Calculated properties

[ωB97M-V/C-PCM//B3LYP-D4] aqueous-phase scission of the titanium–oxygen bond in Ti(OH)3-OTi(OH)3 (a molecular model for TiO2) by the OH⁻ ion, with 6 extra water molecules treated explicitly, 1 mol L⁻¹ etchant, via hydrolysis (remark: this method missed its lab check; the metal has fewer neighbors than in many solids, so may react far more easily than its film; the metal may hold too few waters; ωB97M-V's barriers on metals are below measured ones; forms with a further bridge, which can be much lower, were left out): effective activation Gibbs energy at 25 °C (maximum rise above the lowest preceding minimum, reactants included) = 35.7 kJ mol⁻¹, log₁₀(k_TST/s⁻¹) per bond (25 °C, [etchant] = 1 M) = 6.5
[ωB97M-V/SMD//B3LYP-D4] aqueous cleavage of the Si-Si bond of SiF3-SiH2PH2 (a cluster model of phosphorus-doped silicon) by HF, microsolvated by 3 extra waters, 1 mol/L etchant, associative route, not the most favorable path found (remark: this method missed its lab check): effective activation Gibbs energy at 25 °C (maximum rise above the lowest preceding minimum, reactants included) = 109.1 kJ mol⁻¹